Calculated properties

formula	symmetry	system	functional	remark	calculated energy gap [eV]	measured
rhombohedral In5Ga2PSb6	R3m, No. 160	+1% equibiaxial strain in (0001)	DFT-HSE06	-	0.0	-
VPd2Au	Cmcm	-	DFT-HSE06	not the ground state	0.0	-
BaPd4O8	R-3m	-	v2-sregTM	-	0.0	-
K3TaSeTe3	R3m	-	DFT (LDA)	-	1.3	-
cubic ordered TiRu2Sn0.25Ge0.75	Pm-3m, No. 221	-	DFT-r2SCAN	doubtful: the gap is so narrow that the bands may be crossed or inverted	0.1	-
tetragonal cesium metaniobate (CsNbO3)	P4mm, No. 99	-	DFT-HSE06	-	3.1	-
Zn4SSe2Te	Pmm2	at 2 GPa	DFT-PBEsol	-	1.0	-
PuCd3	Pm-3m	-	DFT-HSE06	not the ground state	0.0	-
SiO2	P6222	+2.4% uniaxial strain along [0001], other dimensions held	evGW@r2SCAN	-	9.6	unstrained SiO2 (phase not stated): band gap = 9.0 eV (300 K)
AlB2-type molybdenum diboride	-	+3% equibiaxial strain in (11-20)	WC	-	0.0	unstrained MoB2 (hexagonal, P6/mmm): band gap = 0 eV (metallic, no gap)
Mg2Al2Se5	P-3m1	+3% shear strain between [1-100] and [0001]	DFT-r2SCAN	-	1.9	-
CrAlF6	P4/mmm	spins up-up-down	DFT-HSE06	-	5.1	-